Simulation summary

aqueous cleavage of the Si-Si bond of Si(SiH3)(PH2)(OH)-SiH3 (a cluster model of silicon with phosphorus) by OH⁻, 3 extra explicit H2O, [etchant] = 1 M, associative pathway; ωB97M-V/SMD//B3LYP-D4 (remark: this method missed its lab check); electronic energy of the post-reaction complex with respect to the separated reactants: -166.2 kJ mol⁻¹
aqueous cleavage of the Si-O bond of Si(OH)3-OH by HF2⁻ with NH4⁺, reactants plus 3 explicit H2O, preformed etchant complex conc. 1 M, associative mechanism; ωB97M-V/SMD//B3LYP-D4 (remark: this method missed its lab check); electronic energy of the post-reaction complex with respect to the separated reactants: -68.2 kJ mol⁻¹
aqueous cleavage of the Ga-O bond of Ga(OH)2(H2O)-OSn(OH)3 (a cluster model of an oxide of In, Ga, Zn or Sn, such as IGZO or ITO) by oxalic acid, extra explicit waters: 3, etchant: 1 M, path: new group binds to the metal first; ωB97M-V/SMD//B3LYP-D4 (remark: this method missed its lab check; includes the metal's uptake of water; the metal may hold too few waters; forms with a further bridge, which can be much lower, were left out); electronic energy of the post-reaction complex with respect to the separated reactants: -180.2 kJ mol⁻¹
cleavage of the Si–O bond by H2O2 (O–O bond retained) in water for the Si(OH)2F-OSiH3 cluster model of SiO2, 3 extra explicit H2O, [etchant] = 1 M, associative pathway; ωB97M-V/SMD//B3LYP-D4 (remark: this method missed its lab check); electronic energy of the post-reaction complex with respect to the separated reactants: -11.3 kJ mol⁻¹